Task: estimate the PBEsol result for the TaW2(001) surface (Fmmm) (d_slab = 13.6 Å) (remark: doubtful: it includes the strain energy of another functional's geometry).
Answer: surface energy σ 3.50 J m⁻²

Task: estimate the r²SCAN result for the CuInSe2(11-20) surface (R3m) (d_slab = 4.1 Å) (remark: doubtful: it includes the strain energy of another functional's geometry).
Answer: surface energy σ 0.28 J m⁻²

Q: What does r²SCAN give for the rock-salt PbS(110) surface (d_slab = 18.8 Å) (remark: doubtful: it includes the strain energy of another functional's geometry)?
A: The surface energy σ is 0.47 J m⁻².

Q: What does PBE give for the AgAl(11-20) surface (P-6m2) (d_slab = 7.4 Å)?
A: The surface energy σ is 0.81 J m⁻².

Q: What does PBEsol give for the Fe2Ni3(100) surface (C2/m) (d_slab = 3.6 Å) (remark: doubtful: it includes the strain energy of another functional's geometry)?
A: The surface energy σ is 2.99 J m⁻².

Q: What does r²SCAN give for the (100) surface of PbSnSTe (Pmmn) (6.5 Å film)?
A: The surface energy σ is 0.47 J m⁻².

Task: estimate the revTPSS result for the (001) surface of SnS2 (Fd-3m) (7.8 Å film) (remark: doubtful: it includes the strain energy of another functional's geometry).
Answer: surface energy σ 0.34 J m⁻²

Q: What does r²SCAN give for the Sn2Si3CGe4(010) surface (Imm2) (d_slab = 7.9 Å) (remark: doubtful: it includes the strain energy of another functional's geometry)?
A: The surface energy σ is 1.07 J m⁻².